First-principles data

We ran r2SCAN+rVV10 on the etch step (*Si)GeBr3 + H(g) → *Si• + GeHBr3(g) (H• breaking the last Ge-Si back bond, from the Ge side) on mono-H-terminated Si(111), one H per top-layer Si (simulation cell with a 1.15 nm² cross-section parallel to the surface) (remark: not checked against measurements) and found that its pre-reaction adsorption energy, negative for a bound state is -0.06 eV and its overall reaction energy, separated reactants to separated products is -0.53 eV.